* tetragonal GeNb2GaSb2 (P-4m2): HSE06 elastic constant C33 289.2 GPa, elastic constant C44 109.4 GPa, Poisson's ratio (Hill average) 0.202, longitudinal speed of sound in a polycrystal 5.738 km/s, transverse speed of sound in a polycrystal 3.505 km/s, elastic Debye temperature 433.0 K
* Al3P2As (I-4m2), +1% biaxial strain in the (001) plane: LDA energy relative to the unstrained cell 1.565 meV/atom, mean in-plane stress, positive in tension 1.202 GPa